## SrPtGe3 (space group I4mm), at 5 GPa
r2SCAN results
remark: without LO-TO splitting
top optical phonon: 249 cm-1

## Ta2FeCoPt4 (space group Cmmm)
rMS-RPBEl results
remark: doubtful: it includes the strain energy of another functional's geometry
energy of formation: -0.7 eV/atom

## BeCd₂ZnTe₄ (space group R3m), +2% biaxial strain in the (0001) plane
PBEsol results
theoretical smallest direct gap: 0.999 eV

## beta-GaS, +3.38% shear strain between [1-100] and [11-20]
HSE06+D3 results
mean distance to the nearest neighbour: 2.316 Å
shortest distance from S to its first shell of neighbours: 2.316 Å
longest distance from S to its first shell of neighbours: 2.339 Å

## ordered CuIn₀.₅Ga₀.₅O₂ (space group P2/m)
r2SCAN results
density: 6.368 g/cm³
mean distance to the nearest neighbour: 1.894 Å
lattice constant a: 5.457 Å
lattice constant b: 3.131 Å
lattice constant c: 6.026 Å
β of the conventional cell: 108.0 °

## MnNiPdO₆ (space group P312)
LDA (VWN) results
largest spin moment on one atom: 2.516 μB

## ScSiTe₃ (space group P3̄1m)
HSE06+D3(BJ) results
remark: without LO-TO splitting
top optical phonon: 540 cm-1

## K2NiF4-type Ba₂SnO₄, +1.5% shear strain between [001] and [100]
PBEsol0 results
remark: without LO-TO splitting
top optical phonon: 639 cm-1

## L10 CdPt
HSE06 results
theoretical band gap: 0.0 eV

## SrLaAg₂Sb₂ (space group P3̄m1), on the lattice of SrLaPd2Sb2
PBEsol results
lowest optical phonon at the zone centre (negative if imaginary): 50.19 cm⁻¹

## ordered RuGe₀.₂Si₀.₈ (space group P4/mmm)
PBEsol results
phonon-limited resistivity at 300 K: 5 μΩ cm

## RbPbIrH₆ (space group P3m1)
PBEsol results
lowest optical phonon at the zone centre (negative if imaginary): 58.26 cm⁻¹
mean electronic relative permittivity: 5.403
long-wavelength refractive index (mean over directions): 2.325
birefringence (extraordinary less ordinary index): -0.567

## PbZnSe₂ (space group Cm)
BEEF-vdW results
volume: 31 Å³/atom

## GaAl₂N₃ (space group I4/mmm), -1.6% biaxial strain in the (001) plane
r2SCAN results
energy relative to the unstrained cell: 6.923 meV/atom
mean in-plane stress, positive in tension: -8.172 GPa

## TiPtSi (space group P6₃mc)
r2SCAN results
energy of formation: -1.0 eV/atom

## Mg₅InAl (space group P4/mmm)
SevenNet-0 (machine-learned potential) results
bulk modulus: 36 GPa